GGA-PBEsol run on tetragonal scheelite bismuth vanadate, -3% uniaxial strain along [001] finished: effective mass of electrons = 1.06 m_e
LDA run on C4Br4S3 [P-1, No. 2], -0.75% biaxial strain in the (010) plane finished: effective mass of electrons = 1.71 m_e
GGA-PBEsol run on Rb2TaNbO6 [Imm2, No. 44] finished: effective mass of electrons = 0.48 m_e
GGA-PBEsol run on Bi2SbAsS6Se2 [P1, No. 1] finished: effective mass of electrons = 0.85 m_e
rVV10 run on Kr (krypton) [Fm-3m, No. 225], at 4.5 GPa finished: effective mass of electrons = 0.35 m_e; vs measured: Kr (solid, Fm-3m) at ambient pressure: electron mass = 0.5 m_e (from Wannier series of methyl iodide impurity, impurity absorption spectra)
HSE06 run on AgAlS2 [P3m1], +4.5% shear strain between [1-100] and [0001] finished: effective mass of electrons = 0.22 m_e
r²SCAN run on C4H10N2O4 [P21/c, No. 14] (remark: doubtful) finished: effective mass of electrons = 3.88 m_e
r²SCAN run on InSiO3 [P-31m, No. 162] finished: effective mass of electrons = 0.35 m_e